Simulation summary

r²SCAN gives a neutral P vacancy in Ga3AlP4 (space group P-43m) (P-rich) a defect formation enthalpy ΔH_f of 4.20 eV. r²SCAN gives a neutral ruthenium monovacancy in orthorhombic RuIrO₄ (space group Cmmm) (μ_Ru at the Ru-rich limit) a defect formation enthalpy ΔH_f of 4.56 eV. r²SCAN gives a neutral molybdenum monovacancy in orthorhombic molybdenum digermanide (μ_Mo at the Mo-rich limit) a defect formation enthalpy ΔH_f of 2.79 eV. r²SCAN+rVV10 predicts that a neutral Ag vacancy in Cs2AgAuCl6 (space group I4/mmm) (Ag-rich) has a defect formation enthalpy ΔH_f of 1.64 eV. r²SCAN predicts that a neutral silicon monovacancy in clathrate-I Na₄Si₂₃ (Wyckoff 16i, x = 0.18, y = 0.18, z = 0.18, silicon-rich growth) has a defect formation enthalpy ΔH_f of 1.24 eV. r²SCAN gives a neutral zirconium monovacancy in tau-boride Zr₂Co₂₁B₆ (μ_Zr at the Zr-rich limit) a defect formation enthalpy ΔH_f of 2.96 eV. r²SCAN gives a neutral Sn vacancy in MgSnN2 (space group Pna21) (Sn-rich) a defect formation enthalpy ΔH_f of 5.64 eV. r²SCAN+rVV10 predicts that a neutral palladium monovacancy in monoclinic Co₂PdTa₄Se₁₂ (space group C2/m) (μ_Pd at the Pd-rich limit) has a defect formation enthalpy ΔH_f of 2.46 eV. r²SCAN predicts that a neutral copper monovacancy in rhombohedral BaCuF₆ (space group R3̄m) (μ_Cu at the Cu-rich limit) (remark: Another defect let the crystal relax to a form that is 7 meV per atom lower, so the crystal may be unstable, though in a metal so small a gain may come from the sampling of k-points) has a defect formation enthalpy ΔH_f of 10.21 eV. r²SCAN gives a neutral P vacancy in CoPdP (space group P4/nmm) (P-rich) a defect formation enthalpy ΔH_f of 3.03 eV. r²SCAN predicts that a neutral germanium monovacancy in hexagonal Mn₄GaGeC₂ (space group P6̄m2) (μ_Ge at the Ge-rich limit) has a defect formation enthalpy ΔH_f of 0.75 eV. r²SCAN+rVV10 predicts that a neutral thallium monovacancy in cubic Tl₇Ag₃₆Te₂₂ (space group Fm3̄m) (under Tl-rich growth conditions, 4a site at x = 0, y = 0, z = 0) has a defect formation enthalpy ΔH_f of 0.88 eV. r²SCAN predicts that a neutral cerium monovacancy in tetragonal CeNi₂Sb₂ (space group P4/nmm) (μ_Ce at the Ce-rich limit) has a defect formation enthalpy ΔH_f of 4.09 eV. r²SCAN predicts that a neutral nitrogen monovacancy in rhombohedral MgCN₂ (magnesium carbodiimide) (space group R3̄m) (μ_N at the N-rich limit) has a defect formation enthalpy ΔH_f of 4.26 eV. r²SCAN gives a neutral Mn vacancy in Mn2Ga5 (space group P4/mbm) (Mn-rich) a defect formation enthalpy ΔH_f of 0.92 eV. r²SCAN gives a neutral tellurium monovacancy in orthorhombic InNbTeO₅(TeO₃) (space group Pca2₁) (under Te-rich growth conditions, 4a site at x = 0.21, y = 0.75, z = 0.15) a defect formation enthalpy ΔH_f of 5.71 eV. r²SCAN predicts that a neutral Ca vacancy in Ca4GdO(BO3)3 (space group Cm) (site 4b at 0.12 0.32 0.33, Ca-rich) has a defect formation enthalpy ΔH_f of 9.72 eV. r²SCAN gives a neutral germanium monovacancy in orthorhombic CaNiGe₂ (space group Cmcm) (Ge-rich growth conditions, 4c site at fractional coordinates (0, 0.75, 0.25)) a defect formation enthalpy ΔH_f of 1.55 eV. r²SCAN predicts that a neutral Zr vacancy in La2Zr2O7 (space group Fd-3m) (Zr-rich) has a defect formation enthalpy ΔH_f of 15.90 eV. r²SCAN predicts that a neutral Ni vacancy in Y10NiAl3 (space group P63/mmc) (Ni-rich) has a defect formation enthalpy ΔH_f of 1.50 eV. r²SCAN predicts that a neutral carbon monovacancy in orthorhombic ErNiC₂ (space group Amm2) (μ_C at the C-rich limit) has a defect formation enthalpy ΔH_f of 1.82 eV. r²SCAN+U predicts that a neutral Co vacancy in Sr2Co2O5 (space group Ima2) (site 4a at 0 0 0.5, Co-rich) has a defect formation enthalpy ΔH_f of 2.72 eV. r²SCAN+U predicts that a neutral oxygen monovacancy in farringtonite-type cobaltous phosphate (in the oxygen-rich limit, 4e position at fractional coordinates 0.28, 0.64, 0.45) has a defect formation enthalpy ΔH_f of 4.86 eV. r²SCAN+U predicts that a neutral Ni vacancy in α-NiMoO4 (space group C2/m) (site 4g at 0 0.19 0, Ni-rich) has a defect formation enthalpy ΔH_f of 5.40 eV.